Calculated properties

r2SCAN gives CaGeP₂Se₆ (No. 4) a density of 4.18 g/cm3, an E_hull (compound itself excluded from the hull) of 46 meV atom⁻¹ and an E_coh of 3.39 eV/atom. r2SCAN predicts that Ag₃AuO₂ (No. 166) has a density of 8.59 g/cm3 and an E_hull (compound itself excluded from the hull) of 14 meV atom⁻¹.